amorphous InGaZnO4 of low density (4.75 g/cm³), O atom (bonded to 1 Ga and 2 Zn; 3.74 Å from the defect) at an O vacancy holding one H (charge +1; as H on metal; the missing O was bonded to 3 In; nearest metals In at 1.9 Å, In at 2.1 Å, In at 2.1 Å, Zn at 3.2 Å and Zn at 3.4 Å)
functional: r²SCAN
remark: not checked against measurements; a learned potential made the glass; without the cell's charged background, about 0.2 eV higher per unit of positive charge; with the core hole its sign may differ
initial-state contribution to the O 1s binding energy shift from the average over O atoms in the defect-free film: -0.31 eV
initial-state ΔBE(O 1s) vs. the same atom without the defect: 0.09 eV